Calculated properties

Pd6AuCu [P4/mmm] (-1.2% uniaxial strain along [001]) was studied in GGA-PBEsol, where its E<sub>strain</sub> equals 0.696 meV/atom and its uniaxial stress (+ tensile, − compressive) equals -1.183 GPa.

Within GGA-PBEsol, hexagonal HfN (hafnium mononitride) [P-62m] (-3% (0001) biaxial strain) is found to have an E<sub>strain</sub> of 37.24 meV/atom and an average in-plane stress (tensile positive) of -15.94 GPa.

K2SnSeTe [P21/m] (+1.5% uniaxial strain along [010]) was studied in r2SCAN meta-GGA, where its E<sub>strain</sub> equals 0.893 meV/atom and its uniaxial stress (+ tensile, − compressive) equals 0.496 GPa.

Within EAM (force field), W5Co [Cmmm] (-0.75% uniaxial strain along [100]) is found to have an E<sub>strain</sub> of 0.934 meV/atom and a uniaxial stress (+ tensile, − compressive) of -2.592 GPa.

Within r²SCAN+D3(BJ), rhombohedral InGaSSe [R3m] (-0.8% (0001) biaxial strain) is found to have an E<sub>strain</sub> of 1.138 meV/atom and an average in-plane stress (tensile positive) of -0.908 GPa.

trigonal HgAsSb [P3m1] (+2% (0001) biaxial strain) was studied in SevenNet-0+D3(BJ) (machine-learned potential), where its E<sub>strain</sub> equals 2.316 meV/atom and its average in-plane stress (tensile positive) equals 0.732 GPa.

Within r2SCAN meta-GGA, orthorhombic AgAlS<sub>2</sub> (silver aluminum disulfide) [Pna2<sub>1</sub>] (+1.5% strain applied along the [001] axis) is found to have an E<sub>strain</sub> of 1.266 meV/atom and a uniaxial stress (+ tensile, − compressive) of 1.285 GPa.

Within PET-OMat-S (machine-learned potential), BeMg2SeTe2 [Imm2] (-1.2% biaxial strain in the (010) plane) is found to have an E<sub>strain</sub> of 1.748 meV/atom and an average in-plane stress (tensile positive) of -0.871 GPa.

Ti3InN [Pm-3m] (+2.4% biaxial strain in the (111) plane) was studied in PBEsol+U, where its E<sub>strain</sub> equals 0.328 meV/atom and its average in-plane stress (tensile positive) equals 2.166 GPa.

Within GGA-PBEsol, cubic strontium titanium oxide ((111)-plane biaxial strain: +2.4%, cell clamped out of plane) is found to have an E<sub>strain</sub> of 17.93 meV/atom and an average in-plane stress (tensile positive) of 9.609 GPa.

tetragonal MoPd<sub>8</sub> [I4/mmm] (-1.5% (001) biaxial strain) was studied in GFN1-xTB (tight binding), where its E<sub>strain</sub> equals 2.906 meV/atom and its average in-plane stress (tensile positive) equals -2.115 GPa.

tetragonal ZrGeO<sub>4</sub> (zirconium orthogermanate) [P4/nbm] (-1% (001) biaxial strain) was studied in r2SCAN meta-GGA, where its E<sub>strain</sub> equals 2.989 meV/atom and its average in-plane stress (tensile positive) equals -4.695 GPa.